Calculated properties

free-standing (011) slab of polar orthorhombic (Pca21) HfO2 with 8 cation layers, polar axis [001], adsorbed species: NH2⁻ (positive face) and H⁺ (negative face), 1 each per 37 Å² | PBEsol on r²SCAN+rVV10 geometries (remark: not checked against measurements; the bare film is only metastable) | formation energy per pair of surface charges from the clean film and NH3 (negative when energetically favoured) -2.191 eV